HSE06-D3(BJ) on r²SCAN+rVV10 geometries gives one H2 molecule on free-standing graphene with a divacancy rebuilt as three pentagons and three heptagons (remark: r2SCAN+rVV10 missed its lab check on the few such cases measured; one such state, which may not be the lowest) an E(dissociated, chemisorbed) − E(free gas + sheet) of -0.54 eV.
RPBE-D3(0) on r²SCAN+rVV10 geometries gives one CO₂ molecule on free-standing monolayer hexagonal BN with a 13-atom nanopore (the three rings meeting at one B) whose 9 rim atoms each bear a single H (remark: r2SCAN+rVV10 missed its lab check on the few such cases measured; partly strain, at r2SCAN+rVV10's lattice constant; only a gas that has settled in a well meets a barrier) a potential energy at the permeation saddle point relative to infinite gas–sheet separation of -0.247 eV.
HSE06-D3(BJ) on r²SCAN+rVV10 geometries predicts that one CO molecule on free-standing monolayer 1H-MoS2 with a vacancy of one Mo and all its six S neighbours (remark: r2SCAN+rVV10 missed its lab check on the few such cases measured; the empty opening is metastable; one such state, which may not be the lowest) has an energy relative to the free gas when chemisorbed of -2.46 eV.
HSE06-D3(BJ) on r²SCAN+rVV10 geometries predicts that one Xe atom on free-standing monolayer h-BN with a 16-atom hole (four rings, fused as in pyrene) whose 10 rim atoms each carry one H (the relaxed defect's two sides differ, and one is called the upper) (remark: r2SCAN+rVV10 missed its lab check on the few such cases measured; partly strain, at r2SCAN+rVV10's lattice constant; only a gas that has settled in a well meets a barrier) has a potential energy at the permeation saddle point relative to infinite gas–sheet separation of -0.173 eV.
RPBE-D3(0) on r²SCAN+rVV10 geometries gives one Ne atom on free-standing pristine monolayer 1H-MoTe2 (remark: r2SCAN+rVV10 missed its lab check on the few such cases measured; partly strain, at r2SCAN+rVV10's lattice constant) a potential energy at the permeation saddle point relative to infinite gas–sheet separation of 5.77 eV, a through-plane migration barrier (physisorbed state → TS) of 5.82 eV and an overall permeation barrier measured from the well inside the opening of 0.36 eV.
RPBE-D3(0) on r²SCAN+rVV10 geometries gives one Ne atom on free-standing graphene with a four-atom hole (one C and its three neighbours) (remark: r2SCAN+rVV10 missed its lab check on the few such cases measured; partly strain, at r2SCAN+rVV10's lattice constant) a potential energy at the permeation saddle point relative to infinite gas–sheet separation of 1.97 eV and a through-plane migration barrier (physisorbed state → TS) of 2.00 eV.
rev-vdW-DF2 on r²SCAN+rVV10 geometries predicts that one N2 molecule on free-standing monolayer 1H-WS2 with two S vacancies, one in each face and as close as they can be (remark: r2SCAN+rVV10 missed its lab check on the few such cases measured; the top is a crossing of two spin states, not a saddle; the spin crossing may be too high; the gas bonds to the opening on its way, and may stay there; the molecule splits and forms again on the way; the molecule can also react with the sheet; partly strain, at r2SCAN+rVV10's lattice constant) has a potential energy at the permeation saddle point relative to infinite gas–sheet separation of 0.93 eV and a through-plane migration barrier (physisorbed state → TS) of 1.08 eV.